First-principles data

BiO2(111) on top of ε-GaSe(0001) was studied in r2SCAN+rVV10 with HSE06 band edges, where its valence offset (film less substrate) equals -2.15 eV and its conduction offset (film less substrate) equals -1.62 eV.